rhombohedral YSc$_3$Ni$_4$ [R$\bar{3}$m] by r²SCAN+rVV10 (remark: doubtful: it includes the strain energy of another functional's geometry) → formation energy from the elements -0.4 eV/atom
triclinic V$_9$S$_8$ [P1] by r²SCAN → a 6.421 Å, b lattice parameter 6.457 Å, unit cell dimension c 6.505 Å
trigonal SrZnO$_2$ [P3$_1$21], (10$\bar{1}$0) face, film thickness 6.5 Å by GGA-PBEsol → CBM depth below vacuum 2.3 eV
monoclinic FrAg$_2$CuSe$_2$ [C2/m], neutral Ag vacancy, 24-site supercell by HISS → theoretical max. energy gap near E$_F$ 2.415 eV, total spin magnetic moment of the cell 1 μ_B, largest local spin magnetic moment μ$_{spin}$ 0.242 μ_B